At the DFT-PBEsol level, a neutral O vacancy in PaVO5 (Pbcm) (O-rich) shows a defect formation energy of 1.9 eV. At the r²SCAN+U level, a neutral O vacancy (VO) in double perovskite LiBa$_{2}$OsO$_{6}$ (O-rich conditions) shows a defect formation energy of 1.9 eV. At the DFT-r2SCAN level, a neutral Ga vacancy (VGa) in orthorhombic TaMo$_{2}$Ga$_{2}$B$_{4}$ (Immm) (Ga-rich conditions) shows a defect formation energy of 0.2 eV. At the r²SCAN+rVV10 level, a neutral S vacancy (VS) in 3R-moly disulfide (R3m) (S-rich conditions) shows a defect formation energy of 3.1 eV. At the r²SCAN+rVV10 level, a neutral Se vacancy in Li3Ca2AlAs2Se2 (P2/m) (Se-rich) shows a defect formation energy of 5.1 eV. According to DFT-r2SCAN, a neutral O vacancy (VO) in tetragonal Nb$_{4}$O$_{5}$ (P4$_{2}$/nmc) (O-rich conditions) has a defect formation energy of 4.5 eV. At the DFT-r2SCAN level, a neutral Li vacancy in Li5Ag15Po3 (P-3) (Li-rich) shows a defect formation energy of 1.5 eV. According to DFT-r2SCAN, a neutral N vacancy in ScHfN2 (P-3m1) (N-rich) has a defect formation energy of 4.6 eV.